First-principles data

HSE06 on r2SCAN+rVV10 geometries run on HfO₂ in the orthorhombic Pbcn structure with 3.12% Mg and 3.12% Mo substitution on the cation sublattice, stress-free, one quasi-random Hf30MgMoO64 cell (remark: not checked against measurements) finished: highest occupied energy level vs. that of the polar Pca2_1 polymorph, aligned on the anions = -0.33 eV, CBO with respect to the polar Pca21 phase, aligned at the anions = 0.23 eV
HSE06 on r2SCAN+rVV10 geometries run on t-phase ZrO₂ (space group P42/nmc) with 3.12 cation% Sc and 3.12 cation% V, stress-free, one quasi-random Zr30ScVO64 cell (remark: not checked against measurements) finished: highest occupied energy level vs. that of the polar Pca2_1 polymorph, aligned on the anions = -0.21 eV, CBO with respect to the polar Pca21 phase, aligned at the anions = 0.68 eV